| formula | symmetry | system | theory | remark | highest optical phonon frequency at Γ [1/cm] |
|---|---|---|---|---|---|
| AlGaN2 | P3m1 | -3% biaxial strain in the (11-20) plane, other dimensions held | r²SCAN | without LO-TO splitting | 779 |